Computed values

At the HSE06, on the structure from r2SCAN+U, of the electrons alone, at long wavelengths level, melilite-type CuBa2Ge2O7 shows an index of refraction of 1.762 and a birefringence magnitude of 0.043.
According to r2SCAN, MgCdGe2P4 [I-4] has a density ρ of 3.79 g/cm3, an energy above the convex hull of competing phases of 0 meV/atom and an energy of cohesion of 3.30 eV/atom.
At the PBEsol level, ilmenite-type SnZnO3 [R-3] (temperature: 300) shows a largest principal value of the PBEsol BTE lattice thermal conductivity tensor at 300 K of 6.60 W/m-K, a PBEsol-BTE mean phonon thermal conductivity at 300 K neglecting phonon-isotope scattering of 6.23 W/m-K, a relative contribution of four-phonon processes to the scattering of heat-carrying modes at 300 K, from the Boltzmann transport equation with the PBEsol functional of 14.2 %, a MFP above which phonons contribute half of κ_L at 300 K from the Boltzmann transport equation with PBEsol of 42.7 nm, a phonon thermal conductivity in the a direction at 300 K from the BTE with PBEsol force constants of 6.60 W/m-K and a lattice thermal conductivity along the b axis at 300 K from the Boltzmann transport equation with PBEsol of 6.60 W/m-K.
At the r2SCANh level, Sr2NH [R-3m] (remark: without LO-TO splitting) shows a top zone-centre optical mode of 720 cm^-1.
At the HSE06 level, Cs2SbBr5 [I4mm] shows a computed lowest direct bandgap of 3.66 eV.
At the r2SCAN+rVV10 level, CsAsTe2 [P21/c] shows a volume per atom of 38.2 Å³ per atom.
At the r2SCAN+rVV10 level, ZnBaO2 [P3121] shows a formation energy per atom of -2.31 eV/atom.
According to r2SCAN, Sc2Cu5Ga3 [Cmc21] has an electron–phonon coupling constant times mean square phonon energy (r2SCAN, including any spin–orbit correction) of 83 meV², an α²F-weighted log-average phonon energy from r2SCAN, including any correction for SOC of 11.4 meV and a superconducting thermodynamic critical field B_c at T = 0 K of 0 mT.
At the r2SCANh level, monoclinic Cu2SiS3 [Cc] shows a high-frequency dielectric constant of 6.97, a min. optical phonon freq. (Γ point) of 69 cm^-1 and a highest Γ-point phonon frequency including LO–TO splitting of 599 cm^-1.
According to G₀W₀@r2SCAN, SnCuZr [Pnma] has a τ_e at 2 eV (G₀W₀) of 5.4 fs, an inelastic mean free path (IMFP) of 2 eV electrons from G₀W₀ of 1.6 nm, an inelastic mean free path (IMFP) of 5 eV electrons from G₀W₀ of 0.58 nm, a τ_h at 2 eV (G₀W₀) of 7.4 fs and an inelastic scattering length of holes at 2 eV in the G0W0 approximation of 2.6 nm.
At the Boltzmann equation in r2SCAN+rVV10 level, CdMg2O3 [P-3m1] shows a r2SCAN BTE coherent share of κ_lat at 300 K of 3.35 %, a max-to-min anisotropy ratio of the phonon thermal conductivity at 300 K from r²SCAN BTE calculations of 1.45, a smallest principal value of the lattice thermal conductivity tensor at 300 K from the Boltzmann transport equation with r²SCAN of 8.71 W/m-K, an average phonon linewidth-to-frequency ratio at 300 K from the Boltzmann transport equation with r2SCAN of 1.75 %, an average lattice thermal conductivity at 300 K from the Boltzmann transport equation with r2SCAN of 11.33 W/m-K and a mean phonon thermal conductivity κ_ph at 300 K and 20 nm grain size calculated using r2SCAN with van der Waals corrections of 5.59 W/m-K.
At the r2SCAN+rVV10 level, AgPt5Ba12 [C2/m] shows a net magnetic moment μ of 0.00 μ_B/atom.
According to HSE06+D3, BrF5 [Cmc21] has a formation energy per atom of -0.91 eV/atom.
At the derived from the Bethe-Salpeter equation (on r2SCAN's bands, from G0W0's gap), with any spin-orbit correction level, Ti2NdLiO6 [Pmc21] shows a lowest bright exciton energy (incl. any SOC shift) of 4.50 eV.
At the r2SCAN level, TiAl3C3 [P63/mmc] (wavelength: 633, thickness: 10) shows a lowest plasma energy E_p over electric-field directions of 0.64 eV, a ratio of the second-largest to the largest principal plasma energy of 1, an energy width ΔE of the transparent range above the lowest plasmon resonance of 0.00 eV, a power reflection coefficient at 633 nm of 32 %, a −Re(ε)/Im(ε) at a wavelength of 633 nm of 0.00 and a CIE L* of 60.
According to G₀W₀@r2SCAN, with spin-orbit coupling where it matters, averaged at 300 K, over all directions, HgAg2SiSe2S2 [C2] has an average electron effective mass (G0W0) of 0.186 mₑ.